{"compound": "TaNb2HfO8", "space_group": "Pmmm", "method": "PBEsol", "remark": "doubtful: the cell and its end members may not have kept one structure", "alloy formation enthalpy from the Pmmm parent compounds Nb3HfO8 and Ta3HfO8 [meV atom⁻¹]": -1.972}